Computed values

PBEsol ΔSCF on r2SCAN+rVV10 geometries predicts that a C atom (in a molecule with no bond to the surface; bonded to 3 H and C; one of 3 alike) of intact adsorbed (3-aminopropyl)triethoxysilane on (101) face of alpha-cristobalite SiO2 with 2.4 O-bound trimethylsilyl groups and 2.4 OH groups per square nanometre (adsorbed at an areal density of 0.61/nm²) (remark: not checked against measurements; one of several forms of this termination) has a core-level C 1s binding-energy shift (relative to C bonded to 3 H and C in gaseous APTES) of -0.33 eV.
PBEsol ΔSCF on r2SCAN+rVV10 geometries predicts that a C atom (in C6H18HfN3; bonded to 3 H and N; one of 6 alike) of the adsorbed product of the step O-H* + Hf(NMe2)4 → O-Hf(NMe2)3* + HNMe2 on surface-hydroxylated m-HfO2(001) (7.6 OH_br/nm²) (adsorbed at an areal density of 0.95/nm²) (remark: not checked against measurements; the product may have lower forms) has a C 1s core-level shift (CLS) vs. C bonded to 3 H and N in gas-phase TDMAH, averaged over 8 such atoms of -0.47 eV.
HSE06 ΔSCF on r2SCAN+rVV10 geometries predicts that a C atom (bonded to 2 H, N and C; 2.9 Å above the adsorbate-free surface's top heavy atom; one of 4 alike) of intact adsorbed Ta(NtBu)(NEt2)3 on clean α-Al2O3(0001) (adsorbed at an areal density of 0.73/nm²) (remark: not checked against measurements; partly dissociated, with a bond stretched by over 18%) has a core-level C 1s binding-energy shift (relative to C bonded to 2 H, N and C in gaseous Ta(NtBu)(NEt2)3, a mean over 6 such atoms) of -0.51 eV.